Computed values

1. Cr2GeO4F2 (space group Pnma): r²SCAN+U energy offset ΔE to the next same-spin valence band 0.00 eV
2. U2Re2C3 (space group C2/m, No. 12): r²SCAN volume per atom 14 A^3/atom
3. TiMoRh6 (space group P4/mmm, No. 123): r²SCAN interband contribution to ε_2 at 0.5 eV 28, interband contribution to ε_2 at 0.75 eV 43, interband contribution to ε_2 at 1 eV 69, interband contribution to ε_2 at 1.25 eV 66, interband contribution to ε_2 at 1.5 eV 62, interband contribution to ε_2 at 2 eV 53
4. La3NiPt2Zn3 (space group P-62m, No. 189): r²SCAN mean La Bader volume 21.4 Å³, mean Ni Bader volume 17.8 Å³, mean Pt Bader volume 27.3 Å³, mean Zn Bader volume 18.1 Å³
5. NbPtAl (space group P6_3/mmc, No. 194): r²SCAN mean Nb Bader volume 14.3 Å³, mean Pt Bader volume 26.2 Å³, mean Al Bader volume 6.9 Å³
6. SrGa7 (space group C2/m, No. 12): r²SCAN ΔH_f -0.2 eV per atom
7. SrMgSn(PO4)2 (space group P-1, No. 2): r²SCAN elastic tensor component C45 -7.0 GPa, elastic tensor component C46 -4.8 GPa, elastic tensor component C56 7.7 GPa
8. Zr3Pd4Zn2 (space group C2/m, No. 12): r²SCAN electron occupation of the 4d subshell per zirconium atom 3.0, DOS-weighted average of E − E_F over occupied Zr 4d states -2.48 eV, electron occupation of the 4d subshell per palladium atom 9.2, DOS-weighted average of E − E_F over occupied Pd 4d states -3.73 eV, electron occupation of the 3d subshell per zinc atom 9.9, DOS-weighted average of E − E_F over occupied Zn 3d states -7.51 eV